First-principles data

## OH-terminated amorphous Al<sub>2</sub>O<sub>3</sub> (7.2 OH nm⁻²), surface Al atom (bonded to 4 O, and to C of the adsorbate; 1.7 Å below the adsorbate-free surface's top heavy atom) beside intact adsorbed 1,3-dimethylimidazol-2-ylidene, areal coverage of 0.90 per square nanometer
HSE06 ΔSCF on r²SCAN+rVV10 geometries results
remark: one small patch, and a learned potential made the glass; the surface is metastable, as it has a lower form; its calibration, in a metal, may not carry over
Al 2p3/2 XPS peak position on a binding-energy scale zeroed at the adsorbate-free surface's vacuum level and calibrated with one measured line: 79.57 eV